compound; space group; case; theory; work function [eV]
LaIrAs; I41md; (112) face, terminated by As over La; r2SCAN; 3.72